Computed values

PdF2 (P21/c) by r2SCAN + SOC => valence spin splitting 0.00 meV, valence spin splitting coefficient α 0.00 eV Å, conduction spin splitting 0.00 meV, conduction spin splitting coefficient α 0.00 eV Å